First-principles data

* amorphous In-Zn-O with In:Zn = 5:1, In atom (with a share of the trapped electrons; neighbours O at 2.09, 2.19, 2.27 and 2.56 Å; nearest metal In at 3.20 Å; 1.71 Å from the defect) at an O vacancy with one H 3.4 Å away (charge -1; as H on metal; the missing O was bonded to 3 In and 1 Zn; the metals nearest to the vacant site are In at 1.7 Å, In at 2.0 Å, In at 2.4 Å, In at 2.5 Å and Zn at 3.7 Å): HSE06 on r2SCAN geometries (remark: such values missed their lab check, which had only other elements; a learned potential made the glass; the structure isn't a minimum in HSE06; it may ionize in a larger cell; metals trap two of the electrons, and in HSE06 such forms are almost never as stable as charge +1) ¹¹⁵In NMR quadrupolar coupling parameter C_Q -275 MHz, asymmetry parameter η of the electric field gradient tensor 0.86
* amorphous In-Ga-O with In:Ga = 2:1, In atom (bonded to 6 O; 3.90 Å from the defect) at an O vacancy (charge 0; the missing O was bonded to 1 In and 2 Ga; nearest metals Ga at 1.5 Å, In at 2.1 Å, Ga at 2.1 Å, In at 3.0 Å and In at 3.5 Å): HSE06 on r2SCAN geometries (remark: such values missed their lab check, which had only other elements; a learned potential made the glass) ¹¹⁵In NMR quadrupolar coupling parameter C_Q -128 MHz